At the DFT-PBEsol level, NbW3 (010) [Cmmm] (6.7-Å-thick slab) shows a surface energy per unit area of 3.42 J/m².
According to DFT-r2SCAN, TiWO5 (100) [Pmn2_1] (9.4-Å-thick slab) has a surface energy per unit area of 0.85 J/m².
According to DFT-PBEsol, wurtzite MgSe (11-20) [P6_3mc] (4.2-Å-thick slab) has a surface energy per unit area of 0.43 J/m².
At the DFT-PBE level, TiAl (11-20) [P-6m2] (10.1-Å-thick slab) shows a surface energy per unit area of 1.47 J/m².
At the EAM (force field) level, the (0001) surface of ω-Zr [P6/mmm] (8.4 Å film) shows a surface energy per unit area of 1.68 J/m². As measured, Zr (α (hcp), P63/mmc) has a mean surface energy of 1.9 J/m².
According to DFT-PBEsol, FeNiB2 (010) [Pmn2_1] (5.2-Å-thick slab) (remark: doubtful: it includes the strain energy of another functional's geometry) has a surface energy per unit area of 2.77 J/m².
At the PW91 level, hexagonal ZnTe (10-10) [P6_3mc] (15.1-Å-thick slab) (remark: doubtful: it includes the strain energy of another functional's geometry) shows a surface energy per unit area of 0.22 J/m². In experiments on ZnTe (F-43m), the surface energy is 0.56 J/m² ((110) face, fracture energy, fracture experiments).
According to DFT-PBEsol, MgCd3O4 (010) [Amm2] (8.7-Å-thick slab) has a surface energy per unit area of 2.04 J/m².
At the DFT-PBE level, the (11-20) surface of PdNi [R-3m] (4.0 Å film) (remark: doubtful: it includes the strain energy of another functional's geometry) shows a surface energy per unit area of 1.71 J/m².
At the DFT-PBE level, the (11-20) surface of CdZnS2 [R3m] (9.9 Å film) (remark: doubtful: it includes the strain energy of another functional's geometry) shows a surface energy per unit area of 0.32 J/m².
According to DFT-PBEsol, the (100) surface of Ca6AuMg [C2/m] (5.9 Å film) has a surface energy per unit area of 0.91 J/m².
At the r²SCAN+SOC level, hexagonal close-packed Re (11-20) (8.3-Å-thick slab) (remark: doubtful: it includes the strain energy of another functional's geometry) shows a surface energy per unit area of 3.29 J/m².